DFT results

PbZrO3 (P21/c), (110) surface, 8.7 Å film | DFT (PBEsol) | surface energy σ: 0.81 J/m^2
CoNiAl6 (R3m), (11-20) surface, 6.9 Å film | MACE-MPA-0 (machine-learned potential) | surface energy σ: 1.16 J/m^2
ThCr2Si2-type Co2NdP2, (101) face, d_slab = 7.1 Å | BEEF-vdW (remark: doubtful: it includes the strain energy of another functional's geometry) | surface energy σ: 1.49 J/m^2
rhombohedral In6Cu7 (R-3m), (10-11) face, d_slab = 8.9 Å | r2SCAN+D3(BJ)-ATM | surface energy σ: 0.89 J/m^2
ZrMoGe (Pnma), (010) surface, 7.1 Å film | hybrid DFT (HSE06) (remark: doubtful: it includes the strain energy of another functional's geometry) | surface energy σ: 2.44 J/m^2
SrLaPd2As2 (P-3m1), (11-20) surface, 8.6 Å film | DFT (r2SCAN) | surface energy σ: 1.17 J/m^2
orthorhombic IrYSi (Pnma), (010) face, d_slab = 8.4 Å | HSEsol (remark: doubtful: it includes the strain energy of another functional's geometry) | surface energy σ: 1.97 J/m^2
tetragonal Ag2KSbSe4 (I-42m), (100) face, d_slab = 10.5 Å | DFT (PBEsol) (remark: doubtful: the cells may differ in a second way, such as a distortion that only some of them made, so their differences needn't come from the stated change) | surface energy σ: 0.15 J/m^2
CaLaPTe (R3m), (11-20) surface, 10.8 Å film | r2SCAN+SOC (remark: doubtful: it includes the strain energy of another functional's geometry) | surface energy σ: 0.95 J/m^2
orthorhombic NiTiHfSi3 (Amm2), (010) face, d_slab = 3.7 Å | DFT (r2SCAN) (remark: doubtful: it includes the strain energy of another functional's geometry) | surface energy σ: 1.58 J/m^2
tetragonal SnRu5Ti4 (P4/mmm), (110) face, d_slab = 8.7 Å | PET-OMat-S (machine-learned potential) | surface energy σ: 2.08 J/m^2
Y6RhZn5 (Cmmm), (010) surface, 7.4 Å film | hybrid DFT (HSE06) (remark: doubtful: it includes the strain energy of another functional's geometry) | surface energy σ: 1.20 J/m^2
tetragonal FeHfGe (I4/mmm), (001) face, d_slab = 13.1 Å | DFT (PBEsol) | surface energy σ: 1.55 J/m^2
Hg2Zn3Se4Te (R3m), (010) surface, 8.4 Å film | rev-vdW-DF2 (remark: doubtful: it includes the strain energy of another functional's geometry) | surface energy σ: 0.30 J/m^2
tetragonal In4Hf3 (P4/mbm), (100) face, d_slab = 15.2 Å | r2SCAN+SOC (remark: doubtful: it includes the strain energy of another functional's geometry) | surface energy σ: 1.45 J/m^2
rhombohedral NbTa6 (R-3), (10-11) face, d_slab = 8.2 Å | r2SCAN+SOC (remark: doubtful: it includes the strain energy of another functional's geometry) | surface energy σ: 2.84 J/m^2
orthorhombic PtV11 (Immm), (001) face, d_slab = 18.7 Å | MEAM (force field) | surface energy σ: 2.59 J/m^2
RhBi2 (P21/c), (010) surface, 10.2 Å film | WC (remark: doubtful: it includes the strain energy of another functional's geometry) | surface energy σ: 0.91 J/m^2
LaCrAs2 (R-3m), (11-20) surface, 6.0 Å film | hybrid DFT (HSE06) (remark: doubtful: it includes the strain energy of another functional's geometry) | surface energy σ: 1.10 J/m^2
orthorhombic Al2InSc2N5 (Imm2), (010) face, d_slab = 8.8 Å | DFT (r2SCAN) | surface energy σ: 1.07 J/m^2
MgLa2SiO6 (I4/m), (100) surface, 10.7 Å film | DFT (PBEsol) | surface energy σ: 1.21 J/m^2
tetragonal Al4GaN5 (I-4), (100) face, d_slab = 10.4 Å | DFT (PBEsol) | surface energy σ: 4.11 J/m^2
tetragonal GaFeZr4 (P4/mcc), (110) face, d_slab = 9.1 Å | N12 (remark: doubtful: it includes the strain energy of another functional's geometry) | surface energy σ: 1.69 J/m^2
Rb2Li2PbO4 (C2/m), (010) surface, 6.9 Å film | MACE-MPA-0 (machine-learned potential) | surface energy σ: 0.70 J/m^2